1. interstitial O defect in the near-interface region of an amorphous Al2O3/bixbyite In2O3(001) stack, in amorphous Al2O3, 0.4 Å away from interface 2, relaxed coordination 2 × Al + 1 × In in charge state +2 and 4 × Al in charge state -2: DFT-HSE06 (remark: one site in one model; the defect moves or rebonds away from this site; its depth differs with its charge) net spin moment of the cell at charge -1 1 μB, minimum bond length at the O atom (O–Al bond), charge state -1 1.800 angstrom, atomic charge of O in the intrinsic atomic orbital basis, charge state -1 -0.88 e, peak single-atom spin from Hirshfeld population analysis, on O, in the -1 charge state 0.79 μB
2. O vacancy near the o-HfO2(100)/a-SiO2 interface, 4.4 Å from interface 1 in a-SiO2, coordinated by 2 Si: DFT-HSE06 (remark: one site in one model) net spin moment of the cell at charge 0 0.00 μB, shortest distance between Si atoms on opposite sides of the vacancy, charge state 0 2.52 angstrom
3. an N dangling bond (backed by two Si and one Ga) with added F near the interface of Si3N4 on the polar faces of GaN, 1.3 Å into the amorphous Si3N4 from interface 1, the Ga face, (0001), of GaN against Si3N4: DFT-HSE06 (remark: one site in one model; the passivant doesn't stay bonded at the defect; the defect moves or rebonds away from this site) net spin moment of the cell at charge -2 0.00 μB, minimum bond length at the F atom (F–Ga bond), charge state -2 1.973 angstrom, atomic charge of F in the intrinsic atomic orbital basis, charge state -2 -0.51 e
4. extra Co atom in amorphous SiOₓ with x = 1.75, q = +1, mean over supercells: DFT-r2SCAN (remark: the glass is a bond-switching model) net spin moment at the initial site of the migration path 2 μB, shortest interatomic distance to Co in the initial state of migration 2.01 angstrom, strain energy of the glass in the initial state of migration 0.52 eV
5. Si dangling bond (backed by three O) with B in place of the Si near the interface of nitrided SiO2 on Si(001), d_int = 5.9 Å (in a-SiO2, from interface #1): DFT-HSE06 (remark: one site in one model) net spin moment of the cell at charge 0 0.00 μB, minimum bond length at the B atom (B–O bond), charge state 0 1.370 angstrom, atomic charge of B in the intrinsic atomic orbital basis, charge state 0 0.73 e
6. Ga vacancy near the interface of coherently strained Al0.5Ga0.5N on GaN(0001), d = 6.2 Å from interface 1 into GaN, (0001) Ga-face of GaN abutting Al0.5Ga0.5N, NN: 4 N: DFT-HSE06 (remark: one site in one model; a broken-symmetry spin state) net spin moment of the cell at charge +1 0.00 μB, shortest distance between N atoms on opposite sides of the vacancy, charge state +1 3.59 angstrom, peak single-atom spin from Hirshfeld population analysis, on N, in the +1 charge state 0.76 μB
7. one Ar atom on free-standing graphene with a trivacancy, physisorbed: RPBE-D3(0) on r2SCAN+rVV10 geometries net spin moment 1 μB
8. defect-free freestanding 1H-WSe2 monolayer with one Ar atom on it, at the TS for diffusion through the layer: HSE06-D3(BJ) on r2SCAN+rVV10 geometries (remark: bonds of the sheet break open; new bonds form within the sheet) net spin moment 2 μB, calculated gap between the highest occupied and lowest unoccupied states at Γ for a sheet supercell of 81 atoms 1.00 eV
9. an N vacancy with added 2 F near the interface of SiO2 on the polar faces of Al0.25Ga0.75N, 1.3 Å into the Al0.25Ga0.75N from interface 1, the metal face, (0001), of Al0.25Ga0.75N against SiO2: DFT-HSE06 (remark: one site in one model; the defect moves or rebonds away from this site) net spin moment of the cell at charge +1 0.00 μB
10. C on Si's site near the interface of nitrided SiO2 on the polar faces of 4H-SiC, 3.2 Å into the 4H-SiC from interface 1, the Si face, (0001), of 4H-SiC against nitrided SiO2, at a site bonded to 4 C: DFT-HSE06 (remark: one site in one model) net spin moment of the cell at charge 0 0.00 μB, closest-neighbor bond length of the C atom, to another C, charge state 0 1.647 angstrom, atomic charge of C in the intrinsic atomic orbital basis, charge state 0 0.10 e
11. V_O–H complex near the HfO2/GaN(0001) interface, 0.8 Å from the Ga-face GaN (0001) interface (interface 1) into the amorphous HfO2: DFT-HSE06 (remark: one site in one model; the passivant doesn't stay bonded at the defect) net spin moment of the cell at charge +2 1 μB, minimum bond length at the H atom (H–O bond), charge state +2 0.968 angstrom, atomic charge of H in the intrinsic atomic orbital basis, charge state +2 0.40 e, peak single-atom spin from Hirshfeld population analysis, on Ga, in the +2 charge state 0.37 μB
12. an In vacancy near the interface of pseudomorphic In0.5Ga0.5As on InP(001), 3.7 Å into the InP from interface 1, at a site bonded to 4 P: DFT-HSE06 (remark: one site in one model; the defect moves or rebonds away from this site) net spin moment of the cell at charge +1 0.00 μB, shortest distance between P atoms on opposite sides of the vacancy, charge state +1 2.25 angstrom
13. extra Ge atom in hydrogenated amorphous silicon carbide (SiC:H) with 42% H, charge state +2, averaged over the lowest-energy site in each cell: DFT-r2SCAN (remark: the glass is a bond-switching model; charge or spin leaves the guest in some cells) net magnetic moment (spin) 0.0 μB
14. interstitial oxygen near the interface between amorphous HfO2 and the underlying amorphous InGa3Zn2O8, 1.0 Å into the amorphous InGa3Zn2O8 layer from interface #2, charge-+2 geometry bonded to 1 Hf + 1 In + 2 O, charge--2 geometry bonded to 2 Hf + 1 In: DFT-HSE06 (remark: one site in one model) net spin moment of the cell at charge 0 0.00 μB, closest-neighbor bond length of the O atom, to another O, charge state 0 1.426 angstrom, atomic charge of O in the intrinsic atomic orbital basis, charge state 0 -0.45 e
15. Ga dangling bond (backed by two As and one O) with Si in place of the Ga near the interface of Al2O3 on Ga-terminated GaAs(001), in GaAs, 0.5 Å from the lower cation-terminated GaAs(001)/Al2O3 interface (no. 2): DFT-HSE06 (remark: one site in one model) net spin moment of the cell at charge 0 0.00 μB, minimum bond length at the Si atom (Si–O bond), charge state 0 1.724 angstrom, atomic charge of Si in the intrinsic atomic orbital basis, charge state 0 0.42 e
16. O_i near the interface between amorphous Al2O3 and β-Ga2O3(-201), 0.7 Å into the β-Ga2O3 from interface 1, bonded to 3 Ga at charge +1, bonded to 3 Ga at charge -2: DFT-HSE06 (remark: one site in one model; the defect moves or rebonds away from this site) net spin moment of the cell at charge +1 1 μB, minimum bond length at the O atom (O–Ga bond), charge state +1 1.872 angstrom, atomic charge of O in the intrinsic atomic orbital basis, charge state +1 -0.76 e, peak single-atom spin from Hirshfeld population analysis, on O, in the +1 charge state 0.44 μB
17. H interstitial close to the Si(001)/Si2N2O interface, on the a-Si2N2O side, 0.4 Å from interface 2, bonds to N: 1 at charge +1, 1 at charge -1: DFT-HSE06 (remark: one site in one model; the H stays a proton, with its electrons on the stack's own atoms) net spin moment of the cell at charge -1 0.00 μB, minimum bond length at the H atom (H–N bond), charge state -1 1.009 angstrom, atomic charge of H in the intrinsic atomic orbital basis, charge state -1 0.32 e
18. regular Ge-Ge bond near the GeO2/Ge(001) interface with an H atom added, 1.1 Å from interface 1 on the Ge side: DFT-HSE06 (remark: one site in one model; the passivant doesn't stay bonded at the defect; the defect moves or rebonds away from this site) net spin moment of the cell at charge 0 1 μB, minimum bond length at the H atom (H–O bond), charge state 0 0.968 angstrom, atomic charge of H in the intrinsic atomic orbital basis, charge state 0 0.39 e, peak single-atom spin from Hirshfeld population analysis, on Ge, in the 0 charge state 0.47 μB
19. Ga dangling bond (backed by two As and one O) with an added Cl near the Al2O3/cation-terminated In0.5Ga0.5As(001) interface, in In0.5Ga0.5As, 0.3 Å from the lower cation-terminated In0.5Ga0.5As(001)/Al2O3 interface (no. 2): DFT-HSE06 (remark: one site in one model; the passivant also bonds to other atoms) net spin moment of the cell at charge 0 0.00 μB, minimum bond length at the Cl atom (Cl–Ga bond), charge state 0 2.331 angstrom, atomic charge of Cl in the intrinsic atomic orbital basis, charge state 0 -0.24 e
20. W on Ga's site with added H near the interface of amorphous SiO2 on amorphous InGaZnO4 (model 2), 1.8 Å into the amorphous InGaZnO4 from interface 1: DFT-HSE06 (remark: one site in one model; the passivant doesn't stay bonded at the defect) net spin moment of the cell at charge +1 1 μB, peak single-atom spin from Hirshfeld population analysis, on W, in the +1 charge state 0.75 μB
21. V_N carrying 2 extra H atoms near the Al2O3/GaN(0001) heterointerface, 1.5 Å from the Al2O3/Ga-face GaN(0001) interface (interface 1), on the GaN side: DFT-HSE06 (remark: one site in one model) net spin moment of the cell at charge +2 1 μB, peak single-atom spin from Hirshfeld population analysis, on Ga, in the +2 charge state 0.27 μB
22. Ga-on-As substitution close to the HfO2/GaAs(110) heterointerface, site 1.1 Å inside GaAs from interface 1, where the upper (110) face of GaAs meets HfO2, with 3 Ga and 1 Hf nearest neighbours: DFT-HSE06 (remark: one site in one model) net spin moment of the cell at charge +1 1 μB, closest-neighbor bond length of the Ga atom, to another Ga, charge state +1 2.447 angstrom, atomic charge of Ga in the intrinsic atomic orbital basis, charge state +1 -0.01 e, peak single-atom spin from Hirshfeld population analysis, on Ga, in the +1 charge state 0.24 μB
23. O vacancy decorated with 2 H atoms near the amorphous Al2O3/amorphous SiO2 interface, d_int = 1.7 Å (in a-SiO2, from interface #1): DFT-HSE06 (remark: one site in one model) net spin moment of the cell at charge +1 1 μB, peak single-atom spin from Hirshfeld population analysis, on Si, in the +1 charge state 0.40 μB
24. C substituting for O, with H added, near the a-Al2O3/a-InGa3Zn2O8 interface, d_int = 5.9 Å (in a-InGa3Zn2O8, from interface #1): DFT-HSE06 (remark: one site in one model) net spin moment of the cell at charge +1 0.00 μB